DFT (PBEsol) gives Sc on Cu's site at the 1/2⟨110⟩ 60° dislocation in Cu in Fm-3m (Burgers vector 1/2⟨110⟩, line along ⟨110⟩, glide plane (111), one defect per 7.6 Å of line) a shortest interatomic distance to Sc at the core of 2.56 Å, a net charge of Sc at the dislocation core from Löwdin population analysis of -0.10 e, a distance r from the core center, most stable site of 3.5 Å and an excess Voronoi volume of its most stable site in the clean dislocation core of 5.9 %.